Calculated properties

Calculations on an ordered monolayer of the alkyne C6H10 (R-C≡CH → RCC* + ½ H2, R = butyl) on Cu(100) (clean surface) (1-molecule cell, 3.94 molecules/nm²) with BEEF-vdW on rev-vdW-DF2 geometries (remark: this kind of calculation missed its lab check; such changes were mostly too negative) yield a ΔΦ of -1.44 eV.